- InGaB2As4 in P1, neutral Ga-on-As antisite (next to 3 B), 32-atom cell, from the pure elements: r2SCAN formation energy E_f 1.4 eV
- nickel palladium germanide Ni2Pd4Ge3 in Amm2, No. 38: r2SCAN density 9.948 g/cm^3, nearest-neighbor distance averaged over all atoms 2.469 Å, unit cell dimension a 3.210 Å, unit cell dimension b 11.79 Å, c-axis length 6.716 Å, mean interatomic distance between palladium and its 4 nearest neighbouring atoms 2.513 Å
- Cd2Hg2STe3 in R3m, Se substituting for S, 1 in 4: HSE06 computed HOMO-LUMO gap 0.146 eV
- Co-Pt-Cu compound CoPt2Cu, film, in (110) orientation,, t ≈ 8 Å, outermost Co atoms replaced with Rh: HSE06 computed band gap Eg 0.0 eV
- La-Cu-Ga compound LaCuGa in P31m, No. 157, Pd on the Cu site (next to 3 Ga and 6 La), substituted fraction x = 1/18: MACE-MPA-0 (machine-learned potential) substitution energy E_sub -1.2 eV
- MgZnSeTe in R3m, No. 160, P on the Se site, substituted fraction x = 1/16: PBEsol+D3(BJ) (remark: doubtful: it includes the strain energy of another functional's geometry) substitution energy E_sub 2.5 eV
- calcium nickel zinc phosphide Ca2Ni4ZnP3 in C222, No. 21, S on the P site (5-fold site), substituted fraction x = 1/9: LDA density of states within about 0.4 eV of the Fermi energy 0.544 states/eV per atom
- GaAl2PSb2 in P3m1: HSE06 computed width of the largest electronic gap close to EF 0.864 eV, computed HOMO-LUMO gap 0.864 eV
- Hf-Pd-Cu compound HfPdCu in I4mm, No. 107: PBEsol bulk modulus B 168 GPa
- Zr6ZnSb2 in P-62m, (10-10) surface, 13.2 Å film: r2SCAN+SOC computed band gap Eg 0.0 eV
- Np-Co compound NpCo2 in Fd-3m, No. 227: PBEsol near-EF spin polarization 48.59 %, max. atomic spin moment ms 2.351 μ_B [expt.: ordered moment 0.5 μB (cubic Laves phase (MgCu2 type), for Np, neutron diffraction or Mössbauer)]
- calcium copper gallium germanide CaCu2GaGe in Imm2, No. 44, (100) facet, 12.0 Å thick film: PBEsol density of states within about 0.2 eV of the Fermi energy 0.397 states/eV per atom
- Sr4CaAl9 in R-3m, neutral Ca-on-Sr antisite (14-fold site), 28-atom cell, from the pure elements: HSE06 (remark: doubtful: it includes the strain energy of another functional's geometry) formation energy E_f 0.0 eV
- 211 MAX phase Nb2AlC, Mg on the Al site, doped with 25% magnesium: HISS density of states within about 0.4 eV of the Fermi energy 0.322 states/eV per atom
- Pt2Si in P31m, Ru substituting for Pt (11-fold site), 1 in 18: r2SCAN substitution energy E_sub 0.5 eV
- calcium vanadium oxide CaV2O5 in P21/m, No. 11, Li on the Ca site, substituted fraction x = 1/4: PBEsol (remark: doubtful: it relaxed to a cell whose proportions differ from the given one's by over 8%) substitution energy E_sub 2.3 eV
- Ba2Ca2SbBiS in I4mm, (100) surface, 10.4 Å film: HSE06 computed band gap Eg 1.3 eV
- platinum arsenide PtAs in P63/mmc, No. 194, (10-10) facet, 6.7 Å thick film: r2SCAN+D3(BJ) vacuum work function 5.0 eV
- Sr-Mg-Al compound SrMgAl3 in I-4m2, No. 119, neutral native Al interstitial, 45-atom simulation cell: BLYP density of states within about 0.4 eV of the Fermi energy 0.329 states/eV per atom
- Ti-Fe-Pt compound TiFePt2 in I4/mmm, No. 139, (100) facet, 5.8 Å thick film: r2SCAN (remark: doubtful) density of states within about 0.2 eV of the Fermi energy 0.728 states/eV per atom, near-EF spin polarization -45.99 %, max. atomic spin moment ms 3.342 μ_B
- Ta-Au compound TaAu5 in Amm2, No. 38, (010) facet, 8.4 Å thick film: PBEsol (remark: doubtful: the cells may differ in a second way, such as a distortion that only some of them made, so their differences needn't come from the stated change) surface energy σ 1.3 J/m²
- rubidium gallium iodide Rb4GaI5 in I4, No. 79, (100) facet, 11.2 Å thick film: HSE06 conduction band minimum below the vacuum level 1.4 eV
- Pb5S3Se2 in I4/mmm, (110) surface, 9.0 Å film: rev-vdW-DF2 (remark: doubtful: it includes the strain energy of another functional's geometry) surface energy σ 0.4 J/m²
- niobium tin platinum sulfide NbSn2PtS8 in P2/m, No. 10, 2D sheet, 1 layer thick: LDA (remark: doubtful) vacuum work function 5.9 eV